We ran DFT (r2SCAN) on a random solid solution of RhIn0.5Mn0.5 in Pm-3m, No. 221 and found that its atomic volume is 15.3 Å^3/atom. When the (10-10) face of gamma-In2Se3 (Se termination above half a plane of Se, 2 In, half a plane of Se and Se) is calculated with r2SCAN+rVV10, the surface formation energy is 0.50 J/m^2. When a hydrogen interstitial defect (H_i) in Sc2S3 in P-1, No. 2 is calculated with r2SCAN with HSE06 band edges, the E(+/-) - E_VBM is 1.83 eV and the E_CBM - E(+/-) is 0.40 eV. When the (102) face of YMnSi in P4/nmm, No. 129 (Si termination above Y and Mn) is calculated with DFT (r2SCAN), the change in distance of the outermost Si atoms from the slab midplane on relaxation is -0.19 Å. We ran r2SCAN with HSE06 band edges on an oxygen monovacancy (V_O) in SrWO4 in P4/nbm, No. 125 and found that its E(2+/+) - E_VBM is 2.83 eV, its E_CBM - E(2+/+) is 2.50 eV, its E(+/0) - E_VBM is 3.56 eV, its donor ionization energy (+/0) is 1.77 eV, its acceptor ionization energy (0/-) is 5.19 eV and its E_CBM - E(0/-) is 0.15 eV. We ran r2SCAN with HSE06 band edges on a hydrogen interstitial defect (H_i) in La3CuGeS7 in P63, No. 173 and found that its E(+/-) - E_VBM is 1.50 eV and its E_CBM - E(+/-) is 1.21 eV. We ran r2SCAN with HSE06 band edges on iron incorporated on the niobium sublattice (Fe_Nb) in Nb2MoO8 in P1, No. 1 (site 1a at 0.37 0.13 0.26) and found that its E(+/0) - E_VBM is 0.68 eV, its donor ionization energy (+/0) is 2.61 eV, its acceptor ionization energy (0/-) is 1.32 eV, its E_CBM - E(0/-) is 1.97 eV, its E(-/2-) - E_VBM is 1.98 eV and its E_CBM - E(-/2-) is 1.31 eV. When the (211) face of cubic perovskite SrMnO3 (half a plane of O termination above SrMnO) is calculated with r2SCAN+U, the change in distance of the outermost O atoms from the slab midplane on relaxation is 0.40 Å.